First-principles data

Compound, Space group, System, Method, Result
tetragonal Pd2PtSn, "P4/mmm, No. 123", -1.5% equibiaxial strain in (001), r2SCAN, out-of-plane strain normal to (001) 1.719 %
η-N2Ti3, "R-3m, No. 166", pressurized to 15 GPa, r2SCAN, V/N 10.5 Å³/atom